formula; space group; system; method; remark; result
Mo₃Si; Pm3̄n; Alᵢ migration; r2SCAN; "not checked against measurements; a lower path may be missing"; "3D migration barrier 1.45 eV; transition-state solution energy of Al, highest saddle, vs. elemental bulk Al 7.47 eV; Em for the direct interstitial mechanism, solute never residing on a host site 1.41 eV"
O-site N near the a-Al₂O₃/a-InGaZn₄O₇ interface; -; mixed Al/Ga/Zn coordination (1/1/2), 0.3 Å inside a-Al₂O₃ from interface 1; HSE06; "one site in one model; includes a wider rearrangement of the stack; not converged with the cell's size; an unsure charge correction; this method missed its lab check"; effective Hubbard correlation energy U of the defect at charge +4 0.69 eV
Mg in place of Ti at the coincidence-lattice heterointerface of C54 TiSi₂(001) and Si-terminated 3C-SiC(111); -; solute coverage of one atom per 0.59 nm², surface unit cells matched 3:7, relative rotation 10.7°, 1.6% and 1% strain on SiC, a < b < c setting; r2SCAN; "not checked against measurements; an idealized interface, with no sites tried inside the SiC; includes a transfer of charge that parted faces wouldn't have"; E_seg^surf for solute left on SiC after separation (reference: substitutional site in bulk TiSi₂, negative if bound) -2.21 eV
cluster of 2 Re atoms on α-cristobalite SiO₂(101) with 4.9 surface F per nm²; -; energetically preferred flat adsorption geometry; r2SCAN+rVV10; -; "minimum Re–Re distance within the cluster 2.06 Å; shortest adsorbate–F(surface) distance 2.87 Å; qB(cluster) 0.11 e; Hirshfeld-partitioned net spin moment on the supported cluster 1.9 μ_B; cluster/support interaction energy with the isolated cluster kept at its adsorbed geometry (positive for attraction) 0.44 eV"